low-density amorphous structure of InGaZnO$_{4}$ at 5.24 grams per cubic centimetre, Zn atom (bonded to 4 O; 3.09 Å from the defect) at an O vacancy with one H 2.4 Å away (charge -1; as H on metal; the missing O was bonded to 1 Ga and 2 Zn; the metals nearest to the vacant site are Zn at 1.5 Å, Ga at 1.6 Å, Zn at 1.6 Å, Zn at 3.5 Å and Ga at 3.6 Å)
functional: DFT-r2SCAN
remark: such values missed their lab check; a learned potential made the glass; metals trap two of the electrons, and in HSE06 such forms are almost never as stable as charge +1
⁶⁷Zn quadrupolar coupling constant C_Q: -17.5 MHz
quadrupole asymmetry parameter η: 0.64